Computed values

| crystal | symmetry | theory | result |
|---|---|---|---|
| Ag7 Mg1 Sr2 | P$\bar{4}$m2, no. 115 | DFT-r2SCAN | real part of the dielectric function at 633 nm -14; imaginary part of the dielectric constant at a wavelength of 633 nm 8.2 |
| Na2 Pu1 Se3 | C2/m, no. 12 | r²SCAN+rVV10 | electron effective mass m* 13.00 m_0 |
| Li5ScPd6 | Cmmm | DFT-r2SCAN | 3d-projected electron count per Sc site in the occupied bands 1.7; DOS-weighted average of E − E$_{F}$ over occupied Sc 3d states -2.86 eV; 4d-projected electron count per Pd site in the occupied bands 9.5; DOS-weighted average of E − E$_{F}$ over occupied Pd 4d states -2.80 eV |
| Dy2CoGa8 | P4/mmm | DFT-r2SCAN | modulus of rigidity (G) 53.8 GPa; tensile modulus 134 GPa; Poisson ratio 0.24; ρ 8.09 g/cm³; B 87.2 GPa; elastic anisotropy index Aᵁ 0.06 |